Computed values

- Al₃As₂InP₂ (Pm): PET-OMat-S+D3(BJ) (machine-learned potential) volume 23 Å³/atom
- lithium indium telluride (P3m1), neutral indium monovacancy (V_In), 36-atom cell, from the pure elements: PET-OMat-S (machine-learned potential) formation energy 1.8 eV
- Al₂InO₆Sc (P3̄m1): DFT-PBEsol static dielectric constant 13
- stannic oxide (P6₃mc), nanosheet, 2 layers: r2SCAN+D3(BJ) mean electron effective mass 0.30 m_e
- Sc4Ir7Si6 (Im-3m), Hf substituting for Sc, 1 in 8: DFT-r2SCAN substitution energy 0.2 eV
- Al₅InP₆ (P3m1), neutral aluminum monovacancy (V_Al) (site 1 of 5), 48-atom cell, from the pure elements: PBE+D3(BJ) (remark: doubtful: it includes the strain energy of another functional's geometry) formation energy 4.6 eV
- Ru3Ni (P-6m2), neutral Ni vacancy, under +1% of biaxial strain in the (0001) plane, 36-atom cell, Ru-rich: PET-OMat-S (machine-learned potential) formation energy 2.0 eV
- ordered Ga₀.₈Al₀.₂As (Imm2): DFT-PBEsol lattice constant a 4.028 Å, lattice constant b 20.11 Å, lattice constant c 5.682 Å, density 4.909 g/cm³, mean distance to the nearest neighbour 2.461 Å, shortest distance between two atoms 2.458 Å